compound & symmetry & method & K$_0$ [GPa] \\
\hline
CuRuZn$_2$ & R-3m, no. 166 & SevenNet-l3i5 (machine-learned potential) & 150 \\
PtV$_2$ & Fmmm, no. 69 & MEAM (force field) & 195 \\
SSeSr$_3$Te & P2/m, no. 10 & r2SCAN & 43 \\
ordered NaTaSe$_{0.5}$S$_{1.5}$ & P3m1, no. 156 & PBEsol & 82 \\